Computed values

Q: What does RPBE on rescaled rev-vdW-DF2 geometries give for subsurface interstitial F under the Rh(110) surface (1.6 F atoms/nm², most stable site up to 2.15 Å deep) (remark: the same calculation in rev-vdW-DF2 missed its lab check on pure metals; a host atom moved far off its site)?
A: The absorption energy (F taken from gaseous HF minus ½ H2, negative if exothermic) is 4.26 eV and the energy relative to F on the surface is 4.25 eV.